{"formula": "hexagonal SrAgAs", "sg": "P6̄m2, no. 187", "xc": "MGGAC", "electronic density of states near the Fermi level (within about 0.2 eV) [states/eV per atom]": 0.114}